Calculated properties

According to r²SCAN-D4//ωB97X-D3(BJ), the electron-attachment-induced cleavage of vapor-phase FeBr(CO) into neutral Fe(CO) and the atomic bromine anion (remark: not checked against measurements; a ground state's spin is unsure) has a 0 K thermochemical limit for the reaction of 0.98 eV.